1. orthorhombic YAsTe [Pnma]: r²SCAN+rVV10 bulk over shear modulus 1.49, longitudinal sound speed 4.59 km/s, transverse sound speed 2.74 km/s, mean sound speed 3.03 km/s, Debye temperature 308 K, minimum lattice thermal conductivity 0.65 W/(m K)
2. rhombohedral AcHICl [R3m]: r²SCAN+rVV10 shear modulus 15.1 GPa, Young's modulus 37.5 GPa, Poisson ratio 0.24, density 5.70 g/cm³, hydrostatic bulk modulus 19.8 GPa, universal anisotropy index 2.7
3. monoclinic CaZn3Si2 [C2/m]: DFT (r2SCAN) nearest neighbours (Si–Si) 2.36 Å, nearest neighbours (Zn–Si) 2.42 Å, nearest neighbours (Ca–Si) 3.11 Å
4. trigonal Rb3HgNi2F9 [P-3m1]: r²SCAN+U shifted to the HSE06 gap onset of direct absorption at 1 per μm 4.75 eV, theoretical onset above band gap 0.23 eV, onset of direct absorption at 10 per μm 5.25 eV, direct absorption at 589 nm 0.00 per μm, efficiency of an ideal solar cell 0.5 μm thick by direct absorption 0.0 %